Q: What does r²SCAN give for Sr3TeO6 (P21/c, No. 14)?
A: The Te–O nearest-neighbor distance is 1.93 Å and the Sr–O nearest-neighbor distance is 2.41 Å.

Task: estimate the r²SCAN result for Fe3Co (P4/nmm, No. 129).
Answer: average QTAIM atomic volume of Fe 11.5 Å3 and average QTAIM atomic volume of Co 11.6 Å3

Q: What does r²SCAN give for Sr2Ni4GaGe3 (P-4m2, No. 115)?
A: The volume per atom is 17 Å³ per atom.

Task: estimate the r²SCAN result for PdGa8 (I4/mmm, No. 139).
Answer: volume per atom 18 Å³ per atom